Simulation summary

Crystal  Space group  System  Functional  Remark  Result
NaAgSc2Te2Se2  P4/mmm  applied [110]–[001] shear of +1.8%  PET-OMat-S (machine-learned potential)  -  strain-induced change in total energy 0.430 meV/atom; shearing stress (τ) 0.318 GPa
rhombohedral Al4C3  R-3m  uniaxial [0001] strain of +1%  GGA-PBE  -  strain-induced change in total energy 1.197 meV/atom; tension-positive uniaxial stress 3.340 GPa
rutile SnO2  P42/mnm  -0.75% uniaxial strain along [001]  revPBE  -  strain-induced change in total energy 0.618 meV/atom; tension-positive uniaxial stress -1.994 GPa
NaCl-type CsBr  -  ε_biax = -1.5% in the (001) plane  GGA-PBE  -  strain-induced change in total energy 1.987 meV/atom; average in-plane normal stress (+ tensile, − compressive) -0.439 GPa
KSrCO3F  P-6m2  uniaxial [0001] strain of -0.75%  PET-MAD-S 1.6+D3(BJ) (machine-learned potential)  -  strain-induced change in total energy 0.309 meV/atom; tension-positive uniaxial stress -0.849 GPa
Mg4SeTe3  P3m1  -0.5% biaxial strain in the (0001) plane  PW91  -  strain-induced change in total energy 0.366 meV/atom; average in-plane normal stress (+ tensile, − compressive) -0.348 GPa
WTiCN  P-3m1  ε_biax = -1.5% in the (0001) plane  GGA-PBE  doubtful: it includes the strain energy of another functional's geometry  strain-induced change in total energy 18.14 meV/atom
spinel MgGa2O4  -  ε_biax = +4.5% in the (001) plane  DFT-LDA  -  strain-induced change in total energy 24.03 meV/atom; average in-plane normal stress (+ tensile, − compressive) 8.207 GPa
Ga2NP  P3m1  -1.5% biaxial strain in the (0001) plane, other dimensions held  MACE-MPA-0 (machine-learned potential)  -  strain-induced change in total energy 3.486 meV/atom; average in-plane normal stress (+ tensile, − compressive) -2.345 GPa
Ag7In5  Imm2  uniaxial [100] strain of +1.6%  PET-OMat-S (machine-learned potential)  -  strain-induced change in total energy 0.525 meV/atom; tension-positive uniaxial stress 0.487 GPa
WTiC  Pna2_1  ε_biax = +1.5% in the (001) plane  MACE-MPA-0 (machine-learned potential)  -  strain-induced change in total energy 7.852 meV/atom; average in-plane normal stress (+ tensile, − compressive) 6.493 GPa
Sr6GaN5  P6_3/mcm  ε_biax = +1% in the (0001) plane  GGA-PBEsol  -  strain-induced change in total energy 1.908 meV/atom; average in-plane normal stress (+ tensile, − compressive) 1.550 GPa
Zr4RuPt3Si4  Pm  uniaxial [010] strain of +2%  SevenNet-0 (machine-learned potential)  -  strain-induced change in total energy 1.568 meV/atom; tension-positive uniaxial stress 1.534 GPa
Y2GeSiO7  Cm  [001] axis strained by +3%, remaining dimensions unchanged  r²SCAN  -  strain-induced change in total energy 6.508 meV/atom; tension-positive uniaxial stress 5.512 GPa
SiO2  Fddd  uniaxial [001] strain of +1.2%  non-SCC DFTB (tight binding)  -  strain-induced change in total energy 0.573 meV/atom; tension-positive uniaxial stress 1.201 GPa
K2TaNbO6  Pm  -1.5% biaxial strain in the (001) plane  r²SCAN  -  strain-induced change in total energy 5.446 meV/atom; average in-plane normal stress (+ tensile, − compressive) -4.856 GPa